First-principles data

r²SCAN+rVV10 with HSE06 band edges run on Sr4As2O in I4/mmm, no. 139, gadolinium-for-strontium substitution, direct coordinates 0 0.5 0, Wyckoff symbol 4c (remark: further charges may be stable; 4f levels left out) finished: ε(0/+) − Ev = 1.82 eV, Ec − ε(0/+) = 0.01 eV
r²SCAN with HSE06 band edges run on SrAs2O6 in P-31m, no. 162, vacant arsenic site finished: ε(0/+) − Ev = 1.69 eV
HSE run on chalcopyrite cadmium tin diarsenide in I-42d, no. 122, vacant tin site (remark: further charges may be stable) finished: ε(0/2+) − Ev = 0.00 eV, Ec − ε(0/2+) = 0.29 eV
r²SCAN with HSE06 band edges run on scheelite-type barium molybdate(VI) in I41/a, no. 88, barium interstitial (remark: further charges may be stable) finished: ε(+/2+) − Ev = 4.07 eV, Ec − ε(+/2+) = 1.51 eV, ε(0/+) − Ev = 4.68 eV, Ec − ε(0/+) = 0.91 eV
r²SCAN with HSE06 band edges run on IGZO in R3m, no. 160, vanadium-for-zinc substitution (remark: further charges may be stable) finished: ε(2+/3+) − Ev = 1.96 eV, Ec − ε(2+/3+) = 1.05 eV, ε(+/2+) − Ev = 2.38 eV, Ec − ε(+/2+) = 0.63 eV
r²SCAN with HSE06 band edges run on Ag2MgGeO4 in I-4, no. 82, magnesium antisite on the silver site, crystallographic site 2a located at 0, 0, 0 (remark: further charges may be stable) finished: ε(0/+) − Ev = 1.93 eV
DD-RSH-CAM run on aluminium antimonide in F-43m, no. 216, oxygen-for-antimony substitution (remark: further charges may be stable) finished: ε(-/+) − Ev = 0.73 eV, Ec − ε(-/+) = 1.08 eV
HSE run on Ba4La3F17 in P1, no. 1, vacant barium site, crystallographic site 1a located at 0.04, 0.63, 0.79 finished: ε(-/0) − Ev = 0.64 eV, Ec − ε(-/0) = 7.64 eV
HSE run on PdGeS3 in C2/m, no. 12, germanium interstitial (remark: further charges may be stable) finished: ε(+/2+) − Ev = 0.88 eV, Ec − ε(+/2+) = 1.34 eV, ε(0/+) − Ev = 1.02 eV, Ec − ε(0/+) = 1.20 eV
DD-RSH-CAM run on monoclinic zirconium(IV) oxide, antimony-for-zirconium substitution finished: ε(-/+) − Ev = 3.88 eV, Ec − ε(-/+) = 2.43 eV
HSE run on PtSi3As2 in P1, As vacancy, site 1a at 0.94 0.56 0.59 (remark: further charges may be stable) finished: ε(-/0) − Ev = 0.34 eV, Ec − ε(-/0) = 0.42 eV
DD-RSH-CAM run on B1 lead monotelluride, vacant tellurium site (remark: further charges may be stable) finished: ε(0/2+) − Ev = 0.59 eV, Ec − ε(0/2+) = 0.34 eV
HSE run on WMoSe4 in Cmm2, no. 35, molybdenum interstitial finished: ε(+/2+) − Ev = 0.68 eV, Ec − ε(+/2+) = 0.82 eV, Ec − ε(-/0) = 0.11 eV
HSE run on MgHgSn2As4 in I-4, no. 82, vacant tin site, 2d site at (0, 0.5, 0.75) (remark: further charges may be stable) finished: ε(0/2+) − Ev = 0.14 eV, Ec − ε(0/2+) = 0.31 eV
r²SCAN run on melt-quenched amorphous LaAlO3, silver interstitial, average over sites (remark: the same calculation in HSE06 failed its lab check; a learned potential made the glass) finished: ε(2+/3+) − Ev = 0.31 eV, ε(+/3+) − Ev = 0.29 eV
HSE run on GeAsSe in C2/m, no. 12, chlorine-for-selenium substitution (remark: further charges may be stable) finished: ε(-/+) − Ev = 0.72 eV, Ec − ε(-/+) = 0.37 eV
HSE run on half-Heusler ScNiSb, oxygen-for-antimony substitution finished: ε(-/0) − Ev = 0.19 eV, Ec − ε(-/0) = 0.20 eV
HSE run on zinc-blende InP in F-43m, In vacancy (remark: further charges may be stable) finished: ε(3-/+) − Ev = 1.09 eV, Ec − ε(3-/+) = 0.33 eV
r²SCAN run on beta-gallium sesquioxide in C2/m, no. 12, hafnium-vacancy pair (Hf_Ga–Va_O) (remark: at or just beyond a band edge in HSE06) finished: ε(0/+) − Ev = 3.35 eV
DD-RSH-CAM run on Cd2SiAs4 in Pnma, no. 62, hydrogen interstitial finished: ε(-/+) − Ev = 0.30 eV, Ec − ε(-/+) = 0.47 eV
HSE run on chalcopyrite silver thioaluminate, aluminum interstitial (remark: further charges may be stable) finished: ε(+/3+) − Ev = 1.64 eV, Ec − ε(+/3+) = 1.51 eV
HSE run on melt-quenched amorphous Al3NO3, silver interstitial, average over sites (remark: this method failed its lab check in oxides; a learned potential made the glass; the carrier often lies away from the defect) finished: ε(+/2+) − Ev = 0.55 eV, Ec − ε(+/2+) = 4.02 eV
r²SCAN with HSE06 band edges run on CuNb13O33 in C2/m, no. 12, copper antisite on the niobium site, Wyckoff position 4i (0.14, 0, 0.97) (remark: further charges may be stable; By its imaginary polar vibration the perfect crystal would distort at 0 K, and these numbers are for the undistorted form) finished: ε(3-/2-) − Ev = 0.16 eV
HSE run on GaAl4P5 in Imm2, no. 44, vacant aluminum site, 4d site at (0, 0.4, 0) (remark: further charges may be stable) finished: ε(2-/+) − Ev = 1.32 eV, Ec − ε(2-/+) = 0.95 eV, Ec − ε(3-/2-) = 0.53 eV
HSE run on LaCuSe2 in P21/c, no. 14, vacant selenium site, 4e site (0.41, 0.11, 0.72) (remark: further charges may be stable) finished: ε(0/2+) − Ev = 0.98 eV, Ec − ε(0/2+) = 0.74 eV
DD-RSH-CAM run on LaCuHf2N4 in Cmcm, V on Hf's site finished: ε(0/+) − Ev = 0.05 eV, Ec − ε(0/+) = 0.97 eV
r²SCAN+rVV10 with HSE06 band edges run on In7AlP8 in F-43m, no. 216, indium interstitial (remark: further charges may be stable) finished: ε(2+/3+) − Ev = 0.81 eV, Ec − ε(2+/3+) = 0.89 eV, ε(+/2+) − Ev = 1.17 eV, Ec − ε(+/2+) = 0.53 eV, ε(0/+) − Ev = 1.69 eV, Ec − ε(0/+) = 0.01 eV
r²SCAN with HSE06 band edges run on BaLa2O4 in Fd-3m, no. 227, vanadium-for-lanthanum substitution (remark: further charges may be stable) finished: ε(+/2+) − Ev = 2.80 eV, Ec − ε(+/2+) = 2.04 eV, ε(0/+) − Ev = 3.56 eV, Ec − ε(0/+) = 1.28 eV, ε(-/0) − Ev = 4.11 eV, Ec − ε(-/0) = 0.72 eV
r²SCAN with HSE06 band edges run on γ-lithium metaborate, boron interstitial (remark: further charges may be stable) finished: ε(+/3+) − Ev = 3.54 eV, Ec − ε(+/3+) = 5.67 eV, ε(-/+) − Ev = 5.69 eV, Ec − ε(-/+) = 3.52 eV, ε(2-/-) − Ev = 7.34 eV, Ec − ε(2-/-) = 1.88 eV
r²SCAN with HSE06 band edges run on rock-salt burnt lime, cobalt-for-calcium substitution finished: ε(2+/3+) − Ev = 0.04 eV, Ec − ε(2+/3+) = 5.27 eV, ε(+/2+) − Ev = 0.61 eV
r²SCAN with HSE06 band edges run on tetragonal zircon bismuth vanadium tetraoxide in I41/amd, no. 141, silicon-for-vanadium substitution (remark: further charges may be stable) finished: ε(-/0) − Ev = 0.34 eV
DD-RSH-CAM run on CuGa3As2Se2 in P-4m2, As vacancy (remark: further charges may be stable) finished: ε(-/+) − Ev = 0.66 eV, Ec − ε(-/+) = 0.62 eV